hcp Cd in P6$_{3}$/mmc, #194 by PBE0 -> cell parameter a 3.017 Å, lattice parameter c 5.571 Å; vs measured: a = 2.98, c = 5.62 Å (hcp, 298 K)
CsCl-type CdTm by HSE06+D3 -> cell parameter a 3.618 Å; vs measured: a = 3.66 Å
scheelite SrWO4 in I41/a by vdW-DF-cx -> cell parameter a 5.417 Å, lattice parameter c 11.896 Å; vs measured: a = 5.405, c = 11.9 Å (tetragonal)
As$_{2}$Zn$_{3}$ in P4$_{2}$/nmc, #137 by SCAN -> cell parameter a 8.288 Å, lattice parameter c 11.645 Å; vs measured: a = 8.316, c = 11.76 Å (Zn3P2 type)